DFT results

Formula; Case; Theory; Remark; Result
clean (2 × 1) Si(001) surface; "band of the umbrella of SiH3 bonded to C (mixed with the antisymmetric deformation of SiH3 bonded to C; one mode per cell) at the reacting site after the step SiH4(g) → SiH3* + H* (at the two atoms of one dimer (bare Si and bare C)), computational cell 2.4 nm² in area"; r²SCAN+rVV10; "not checked against measurements; the structure has an imaginary mode, so may not be a minimum; the product may have lower forms"; I_IR per cell (E ⊥ surface) 25 km/mol
hydroxylated (101) face of α-cristobalite SiO2 with 4.9 OH nm⁻² present as single silanols; "band of the bend of OH bonded to Si (mixed with the Si-O stretch of OH bonded to Si; motion of the slab's own bonds; the lower in wavenumber of 2 such; one mode per cell) at the reacting site before the step O-SiMe3* + SiCl4 → O-SiCl3* + SiMe3Cl (earlier: SiMe3(NMe2) binds at O-H and loses NMe2 as HNMe2), computational cell 1.6 nm² in area"; PBEsol; not checked against measurements; I_IR per cell (E ⊥ surface) 6.7 km/mol
OH-terminated amorphous InGaZnO4 (6.9 OH nm⁻²); "band of the In-O stretch of OH bonded to Ga and In (mixed with the skeletal bend at OH bonded to Ga and In; skeletal bend at Mo bonded to Cl and four O; one mode per cell) at the reacting site before the step O-H* + O-MoO2Cl* → (O)2MoO2* + HCl (earlier: MoO2Cl2 binds at O-H and loses Cl as HCl), computational cell 1.2 nm² in area"; PBEsol; "not checked against measurements; one small patch, and a learned potential made the glass; less sure, as it couples to atoms that were held; rough, from few k-points"; integrated IR absorption intensity per cell, summed over both in-plane polarisations 110 km/mol
β-Si3N4(10-10) functionalized with NH2 at 4.5/nm² and NH at 4.5/nm²; "band of the C-H stretch of CH3 bonded to N (the higher in wavenumber of 2 such; one mode per cell) at the reacting site after the step N-H* + Hf(NMe2)4 → N-Hf(NMe2)3* + HNMe2, computational cell 1.3 nm² in area"; r²SCAN+rVV10; "not checked against measurements; the product may have lower forms"; I_IR per cell (E ⊥ surface) 5.0 km/mol